Calculated properties

formula & functional & d_min(adatom–Rh) at the lowest-energy adsorption site [Å] & adatom height at the lowest-energy site, relative to the outermost atom of the clean surface [Å] & atoms-in-molecules (AIM) charge at the lowest-energy site [e] & magnitude of the adatom's Hirshfeld magnetic moment (spin only) at the lowest-energy site [μ_B] & hcp-hollow energy minus fcc-hollow energy [eV] \\
\hline
a single Mo adatom on Rh(111) under 3% of biaxial tension & DFT (PBEsol) & 2.28 & 1.46 & 0.73 & 0.00 & -0.177 \\